Q: What does r2SCAN give for Ru2B (P63/mmc)?
A: The magnetization M is 0.00 μB per atom.